Computed values

We ran PET-MAD-S 1.6+D3(BJ) (machine-learned potential) on cubic ordered Al₀.₂₅In₀.₇₅Sb [P4̄3m] and found that its energy of mixing from InSb and AlSb in the F-43m structure is 9.107 meV/atom.